According to ωB97X-D3(BJ), the vapor-phase ligand metathesis of CuI with SiH₂Cl₂ giving CuCl and SiH₂ClI has a Cu-I distance (reacting bond in the first reactant) of 2.37 Å, a Cu-I Mayer bond order (reacting bond in the first reactant) of 1.04, a Hirshfeld charge on the Cu in the first reactant of 0.36 e, a Si-Cl distance (reacting bond in the second reactant) of 2.04 Å, a Si-Cl Mayer bond order (reacting bond in the second reactant) of 1.18 and a Hirshfeld charge on the Si in the second reactant of 0.35 e.